First-principles data

r2SCAN meta-GGA predicts that LiSrP (P4/nmm) has a calculated minimum direct band gap of 1.196 eV. r2SCAN meta-GGA gives C40 CrSi2 (-1.2% uniaxial strain parallel to [0001]) a ΔE vs. the undeformed cell of 2.206 meV atom⁻¹ and a uniaxial stress σ (positive in tension) of -5.136 GPa. r2SCAN meta-GGA gives RuLaSi3 (I4mm) a frequency of the lowest Γ-point optical mode (negative values denote imaginary frequencies) of 135.4 cm⁻¹. DFT-LDA gives PtRh5 (P4/mmm) (using the Pd5Pt cell parameters) a D(E) averaged from about 0.2 eV below to about 0.2 eV above E_F of 1.615 states/eV per atom.